We ran MACE-MPA-0 (machine-learned potential) on W2IrRu (space group I4/mmm) and found that its elastic tensor component C44 is 168.4 GPa, its Poisson's ratio νH in the Hill approximation is 0.267, its isotropic aggregate VP is 5.468 km s⁻¹, its polycrystalline transverse sound velocity is 3.081 km s⁻¹ and its Debye temperature ΘD from the average sound velocity is 412.6 K.
When RbYRuH6 (space group F-43m) is calculated with HSE (remark: doubtful), the directionally averaged hole effective mass (harmonic mean) is 4.292 m_e.
We ran r²SCAN on TaIrCoNi (space group I-4m2) and found that its wavenumber of the lowest-lying optical phonon at the Brillouin zone centre (negative if imaginary) is 135.2 cm-1.
When HRhS2 (space group Pmn2_1) is calculated with BEEF-vdW (remark: without LO-TO splitting), the highest Γ-point phonon frequency is 2585 cm-1.
When CsKZnSiTe4 (space group I222) is calculated with DFT-LDA, the formation energy is -0.61 eV atom⁻¹.
We ran GGA-PBEsol on RhCu2Zn4 (space group I4/mmm) and found that its wavenumber of the lowest-lying optical phonon at the Brillouin zone centre (negative if imaginary) is 67.73 cm-1, its phonon contribution to the basal-plane electrical resistivity at 300 K is 23.95 micro-ohm cm, its c-axis electron-phonon resistivity at 300 K is 10.58 micro-ohm cm, its e-ph coupling constant is 0.235 and its mean free path of electrons at 300 K is 11.56 nm.
We ran GGA-PBEsol on RbMg4SbBi2 (space group P4/mmm) (at the lattice parameters of CsMg4SbBi2) (remark: doubtful) and found that its ε(0) is 18.7.
We ran GGA-PBEsol on HfNb2Mo3 (space group P4/mmm) and found that its bulk modulus is 207 GPa.
When Hf2S3Se (space group Pm) (-1.5% (100) biaxial strain) is calculated with r²SCAN+D3(BJ), the volume is 22.6 Å^3/atom.
We ran GGA-PBEsol on Ag2B2SeS3 (space group P1) and found that its ε(0) is 10.5.
We ran GGA-PBEsol on Be2PN3 (space group Cmc2_1) and found that its volume is 7.8 Å^3/atom.
When CaZnSn (space group P4/nmm) is calculated with GGA-PBEsol, the room-temperature resistivity is 44.5 micro-ohm cm.